Formula; Space group; Case; Functional; Result
AgPuMo₂O₈; I-4, #82; -; r²SCAN; mean electron effective mass 6.80 m_e
ZnSnAsP; I2₁2₁2₁, #24; tin-119 Mössbauer spectra; r²SCAN; "isomer shift against CaSnO3 or SnO2 (Sn) 1.73 mm/s; quadrupole splitting (Sn) 0.13 mm/s; field gradient Vzz (Sn) -1.54 ×10²¹ V/m²; field gradient's asymmetry (Sn) 0.54"
AcSF; P4/nmm; -; r²SCAN; mean electron effective mass 0.44 m_e
Zr3CS3; P21/m; -; r²SCAN; "mean Bader charge (Zr) 1.94 e; mean Bader charge (C) -2.21 e; mean Bader charge (S) -1.21 e"
Y6CuAl2; P42/mnm; -; r²SCAN; "states at the Fermi level per eV per atom of its element (Y 4d) 1.10; states at the Fermi level per eV per atom of its element (Cu 3d) 0.22; states at the Fermi level per eV per atom of its element (Al 3p) 0.28"
BaCu(SO₄)₂; P-1, #2; -; r2SCAN+U; theoretical least direct gap 2.38 eV
DyNiC₂; Amm2, #38; -; r²SCAN; "interband ε2 (3 eV) 9.0; interband ε2 (5 eV) 5.4"
Ca₂AgSb₂; C2/m, #12; antimony-121 Mössbauer spectra; r2SCAN+rVV10; mean isomer shift against InSb 0.49 mm/s
Mg2ScMoO6; P1; -; HSE06; theoretical least direct gap 1.99 eV
Sr₂Am(PO₄)₂; R-3m, #166; -; r2SCAN shifted to the HSE06 gap; "refractive index at 589 nm (across c) 1.85; refractive index at 589 nm (along c) 1.83"
K3BiF6; P21/c; -; r²SCAN; "mean Bader charge (K) 0.90 e; mean Bader charge (Bi) 2.21 e; mean Bader charge (F) -0.82 e"
Fe2P-type CoNiP; -; -; r²SCAN; "nearest neighbours (Co–P) 2.15 Å; nearest neighbours (Ni–P) 2.27 Å"